Simulation summary

crystal; case; theory; remark; activation energy (E_a) relative to the adsorbed reactant state [eV]
the reaction H2O2* → OOH* + H* on Rh(111) precovered with 2.5 Me-amd per nm²; 1.57 nm² cell, Me-amd: N,N'-dimethylacetamidinate; r2SCAN+rVV10//rev-vdW-DF2; "the same calculation in rev-vdW-DF2 missed its lab check on clean surfaces' barriers; the slab's lower magnetic state isn't used; a reactant or product has no intact minimum"; 0.49